At the r²SCAN with half a core hole level, an O atom (of a hydroxyl; neighbours In at 2.13 Å (which has 5 O), In at 2.19 Å (6 O); H at 0.979 Å; 0.98 Å from the defect) at interstitial H (charge +1; as a hydroxyl; nearest metals Zn at 2.3 Å, In at 2.5 Å, In at 2.6 Å, Ga at 2.8 Å and Zn at 3.0 Å) in amorphous InGaZnO4 (1 eV broadening, energy scale calibrated to ZnO's measured peak) (remark: such values missed their lab check; a learned potential made the glass) shows an O K-edge absorption onset at a cross section of 0.25 Mb of 533.28 eV, an absorption-weighted mean photon energy ⟨E⟩ at the O K edge from 528 to 548 eV of 539.70 eV, a photon energy of the 1st of 2 absorption maxima at the oxygen K edge of 537.5 eV and an energy position of oxygen K-edge XANES peak 2 of 2 of 540.1 eV.